* Ti2Ta2In (#139): r2SCAN meta-GGA V_zz at the Ti nucleus -0.18 ×10²¹ V/m², asymmetry parameter of the electric field gradient at Ti 0.00, Ti quadrupolar coupling constant C_Q (absolute value) 1.06 MHz, highest nuclear quadrupole resonance frequency of titanium 0.227 MHz, V_zz at the Ta nucleus 13.9 ×10²¹ V/m², asymmetry parameter of the electric field gradient at Ta 0.00
* SrLaCuGe3 (#69): r2SCAN meta-GGA V_zz at the Sr nucleus 0.42 ×10²¹ V/m², asymmetry parameter of the electric field gradient at Sr 0.72, Sr quadrupolar coupling constant C_Q (absolute value) 3.08 MHz, highest nuclear quadrupole resonance frequency of strontium 0.491 MHz, V_zz at the La nucleus -1.17 ×10²¹ V/m², asymmetry parameter of the electric field gradient at La 0.87
* Sr4Zn3Al (Pmm2): r2SCAN meta-GGA V_zz at the Al nucleus 1.86 ×10²¹ V/m², asymmetry parameter of the electric field gradient at Al 0.92, Al quadrupolar coupling constant C_Q (absolute value) 6.60 MHz, highest nuclear quadrupole resonance frequency of aluminum 1.77 MHz
* ZrPd9In2 (#123): r2SCAN meta-GGA V_zz at the Zr nucleus 0.06 ×10²¹ V/m², asymmetry parameter of the electric field gradient at Zr 0.00, Zr quadrupolar coupling constant C_Q (absolute value) 0.274 MHz, highest nuclear quadrupole resonance frequency of zirconium 0.082 MHz, V_zz at the In nucleus 0.66 ×10²¹ V/m², asymmetry parameter of the electric field gradient at In 0.00
* Ca2Au3Sn (#69): r2SCAN meta-GGA V_zz at the Sn nucleus 18.7 ×10²¹ V/m², asymmetry parameter of the electric field gradient at Sn 0.09
* BaLuCuFeO5 (#99): r²SCAN+U V_zz at the Fe nucleus -0.31 ×10²¹ V/m², asymmetry parameter of the electric field gradient at Fe 0.00
* Sc2NiGa5 (I4/mmm): r2SCAN meta-GGA V_zz at the Sc nucleus -1.08 ×10²¹ V/m², asymmetry parameter of the electric field gradient at Sc 0.23, Sc quadrupolar coupling constant C_Q (absolute value) 5.74 MHz, highest nuclear quadrupole resonance frequency of scandium 1.22 MHz, V_zz at the Ni nucleus 1.95 ×10²¹ V/m², asymmetry parameter of the electric field gradient at Ni 0.00
* Y2RuIn3 (#194): r2SCAN meta-GGA V_zz at the Y nucleus 4.70 ×10²¹ V/m², asymmetry parameter of the electric field gradient at Y 0.00, V_zz at the Ru nucleus 1.29 ×10²¹ V/m², asymmetry parameter of the electric field gradient at Ru 0.00, Ru quadrupolar coupling constant C_Q (absolute value) 14.3 MHz, highest nuclear quadrupole resonance frequency of ruthenium 4.30 MHz